(101)-oriented α-cristobalite SiO2 with a single-silanol surface concentration of 4.9 × 10¹⁴ cm⁻², C atom (in C6H19BHfN3O2; bonded to 3 H and N; one of 6 alike) of the adsorbed product of the step B-O-H* + Hf(NMe2)4 → B-O-Hf(NMe2)3* + HNMe2 (earlier: BCl3 binds at O-H and loses Cl as HCl, then H2O replaces the grafted group's Cl with OH, releasing HCl (twice)), surface concentration Γ = 0.61 nm⁻²; HSE06 ΔSCF on r2SCAN+rVV10 geometries (remark: not checked against measurements; the product may have lower forms); C 1s BE shift from C attached to 3 H and one N in TDMAHf vapor: -0.23 eV